| formula | symmetry | theory | result | expt. |
|---|---|---|---|---|
| monoclinic HfBa<sub>3</sub>Se<sub>5</sub> | C2/m, monoclinic | DFT-r2SCAN | ρ<sub>calc</sub> 5.62 g/cc; energy relative to competing phases 37 meV per atom; atomisation energy per atom 4.90 eV/atom | - |
| trigonal MnTe | P-3m1, trigonal | r2SCAN+rVV10 | ρ<sub>calc</sub> 5.06 g/cc; atomisation energy per atom 3.53 eV/atom | MnTe (P63/mmc): cohesive energy 585 kJ/mol (heats of formation); MnTe (hexagonal, P63/mmc): density 6 g/cm³ (298 K) |
| orthorhombic GaLiH<sub>4</sub> | Pnma, orthorhombic | DFT-r2SCAN | ρ<sub>calc</sub> 1.61 g/cc; atomisation energy per atom 2.43 eV/atom | - |
| DyPtAu | P-62m | DFT-r2SCAN | ρ<sub>calc</sub> 15.15 g/cc; energy relative to competing phases 33 meV per atom; density of states at the Fermi level 0.41 per eV per atom | - |
| tetragonal AlAgS<sub>2</sub> | P-4m2, tetragonal | DFT-r2SCAN | ρ<sub>calc</sub> 3.90 g/cc; energy relative to competing phases 38 meV per atom; atomisation energy per atom 3.97 eV/atom | AlAgS2 (chalcopyrite, I-42d): density 3.94 g/cm³ |
| GaSiO2 | P1 | DFT-r2SCAN | ρ<sub>calc</sub> 3.46 g/cc; energy relative to competing phases 58 meV per atom; atomisation energy per atom 5.51 eV/atom; density of states at the Fermi level 0.07 per eV per atom | - |
| triclinic HfRhAg<sub>2</sub>O<sub>5</sub> | P1, triclinic | DFT-r2SCAN | ρ<sub>calc</sub> 8.33 g/cc; energy relative to competing phases 66 meV per atom; atomisation energy per atom 5.10 eV/atom; density of states at the Fermi level 0.14 per eV per atom | - |
| monoclinic MoZr<sub>2</sub>GaN<sub>5</sub> | C2/m, monoclinic | DFT-r2SCAN | ρ<sub>calc</sub> 6.35 g/cc; energy relative to competing phases 129 meV per atom; atomisation energy per atom 5.96 eV/atom; density of states at the Fermi level 0.14 per eV per atom | - |
| orthorhombic ScAgSrTe<sub>3</sub> | Cmcm, orthorhombic | r2SCAN+rVV10 | ρ<sub>calc</sub> 5.99 g/cc; energy relative to competing phases 36 meV per atom; atomisation energy per atom 4.09 eV/atom | - |
| orthorhombic AlMn<sub>2</sub>Ge<sub>2</sub> | Cmce, orthorhombic | DFT-r2SCAN | ρ<sub>calc</sub> 6.47 g/cc; energy relative to competing phases 92 meV per atom; atomisation energy per atom 3.66 eV/atom; density of states at the Fermi level 0.34 per eV per atom | - |
| Zn3NiTe5 | P3 | r2SCAN+rVV10 | ρ<sub>calc</sub> 6.19 g/cc; energy relative to competing phases 39 meV per atom; atomisation energy per atom 2.90 eV/atom; density of states at the Fermi level 0.21 per eV per atom | - |
| monoclinic Y<sub>2</sub>Te<sub>2</sub>S | C2/m, monoclinic | r2SCAN+rVV10 | ρ<sub>calc</sub> 4.86 g/cc; energy relative to competing phases 16 meV per atom; atomisation energy per atom 5.27 eV/atom | - |
| orthorhombic V<sub>2</sub>Fe<sub>2</sub>MnCoO<sub>10</sub> | Pmc2<sub>1</sub>, orthorhombic | r2SCAN+U | ρ<sub>calc</sub> 3.91 g/cc | - |
| triclinic MoLi<sub>2</sub>Te<sub>3</sub> | P1, triclinic | DFT-r2SCAN | ρ<sub>calc</sub> 4.88 g/cc; energy relative to competing phases 84 meV per atom; atomisation energy per atom 3.26 eV/atom | - |
| SnGeO | Ama2 | r2SCAN+rVV10 | ρ<sub>calc</sub> 6.08 g/cc; energy relative to competing phases 63 meV per atom; atomisation energy per atom 4.37 eV/atom; density of states at the Fermi level 0.02 per eV per atom | - |
| monoclinic GaScO<sub>2</sub> | P2<sub>1</sub>/c, monoclinic | DFT-r2SCAN | ρ<sub>calc</sub> 4.63 g/cc; energy relative to competing phases 72 meV per atom; atomisation energy per atom 5.92 eV/atom; density of states at the Fermi level 0.03 per eV per atom | - |